Computed values

Within r2SCAN, RbRuF6 (R-3m) is found to have an E_form of -2.39 eV per atom. Within PBEsol, Ti4TaCrGe4 (P3m1) is found to have an E_form of 0.11 eV per atom. CrMo2O8 (P-3m1, no. 164) was studied in r2SCAN+rVV10, where its E_form equals -2.04 eV per atom. CrZr2NbN4 (I-4m2, no. 119) (FM ordering) was studied in PBEsol, where its E_form equals -1.39 eV per atom. Sn2Pb7Si (Cm, no. 8) was studied in PBEsol, where its E_form equals 0.30 eV per atom. PtAuPb2 (Pmma) was studied in r2SCAN, where its E_form equals -0.15 eV per atom. Within LDA, In7Bi2 (P-31m, no. 162) (remark: doubtful: it includes the strain energy of another functional's geometry) is found to have an E_form of 0.05 eV per atom. Within RPA@PBEsol, CaMn2P2 (I4/mmm, no. 139) (FM ordering) (remark: doubtful: it includes the strain energy of another functional's geometry) is found to have an E_form of -0.75 eV per atom. Mg2GaVO6 (R3) was studied in HSE06 (remark: doubtful: it includes the strain energy of another functional's geometry), where its E_form equals -2.47 eV per atom. Fe5Mn3 (I4/mmm, no. 139) was studied in MS-B86bl (remark: doubtful: it includes the strain energy of another functional's geometry), where its E_form equals 0.10 eV per atom. AgCuSn (I4/mmm, no. 139) was studied in PBEsol, where its E_form equals 0.01 eV per atom. Within HSE06, Li3Ge (Fm-3m, no. 225) (remark: doubtful: it includes the strain energy of another functional's geometry) is found to have an E_form of -0.32 eV per atom. Within r2SCAN, Li7Ni2 (P-31m) is found to have an E_form of 0.14 eV per atom. When Sr2SiO4 (phase not stated) is measured, the formation enthalpy is -2302.9 kJ/mol (298 K). Within LDA, Sr2SiO4 (I4/mmm) (remark: doubtful: it includes the strain energy of another functional's geometry) is found to have an E_form of -3.27 eV per atom. Within PBEsol, RhNi2Cu5 (C2/m) is found to have an E_form of 0.05 eV per atom. K2CuAuCl6 (I4/mmm, no. 139) was studied in r2SCAN, where its E_form equals -1.25 eV per atom.